Computed values

gaseous V(SiMe3)4 by PBE0-D3(BJ) -> closest V-Si separation between the central atom and its ligands 2.398 Å, longest V-Si bond length, centre to ligand 2.546 Å, intrinsic atomic orbital charge on the central V 0.61 e, q_Bader(V), central atom 0.90 e